DFT results

According to PBEsol, GaSb in Cmc21 has a theoretical band gap of 0.00 eV. In the lab, GaSb (zinc blende, F-43m) shows a band gap of 0.73 eV (300 K, direct).
At the HSE06 level, CaSr5As4 in P-3m1 shows a theoretical smallest direct gap of 1.380 eV and a hole mass (harmonic mean over directions) of 0.346 m_e.
At the r2SCAN+D3(BJ) level, monoclinic S6 Ti1 V1 Zr1 in Cm (constrained to the ZrTiSnS₆ lattice) shows a largest spin moment on one atom of 1.109 μB.
At the BEEF-vdW level, gamma-GaSe in R3m (+1.6% uniaxial strain along [11-20]) shows an energy relative to the unstrained cell of 1.495 meV/atom and a uniaxial stress, positive in tension of 1.135 GPa.
At the PBEsol level, trigonal C1 Ge3 Sn1 Ti3 in P3m1 shows a density of states within about 0.2 eV of the Fermi level of 0.704 states/eV per atom.
According to r2SCAN, trigonal N2 Ru1 W1 in P3m1 (remark: doubtful: it relaxed to a cell whose proportions differ from the given one's by over 8%) has a volume of 11.8 Å³ per atom.
According to MACE-MPA-0 (machine-learned potential), tetragonal Ba1 Fe1 P2 Rh1 in I-4m2 has a lowest optical phonon at the zone centre (negative if imaginary) of 82.29 cm⁻¹.
At the PBEsol level, tetragonal In1 N1 Sc2 Zn1 in P4/mmm shows a bulk modulus of 106 GPa.
At the r2SCAN+D3(BJ)-ATM+SOC level, tetragonal Si4 Ta3 Te4 Zr1 in I4mm ((001) biaxial strain, ε = +2.4%) shows a density of states within about 0.4 eV of the Fermi level of 0.356 states/eV per atom, an energy relative to the unstrained cell of 16.27 meV/atom and a mean in-plane stress, positive in tension of 4.793 GPa.
At the r2SCAN level, MoGaN2 in P3m1 shows a density of states within about 0.2 eV of the Fermi level of 0.555 states/eV per atom and a mean Fermi velocity of 3.132 10⁵ m/s.
At the HSE06 level, hexagonal Co3 Ge2 Zn1 in P6/mmm shows a theoretical band gap of 0.00 eV.
According to r2SCAN, MgZnCdSe3 in P1 has a hole mass (harmonic mean over directions) of 0.368 m_e, a shear modulus (Hill average) of 19.86 GPa, a Young's modulus (Hill average) of 53.15 GPa, a Poisson's ratio (Hill average) of 0.338 and a longitudinal speed of sound in a polycrystal of 4.155 km/s.